compound & symmetry & method & heat of formation [eV/atom] \\
\hline
RuPtCuAl3 & Amm2 & BLYP & -0.55 \\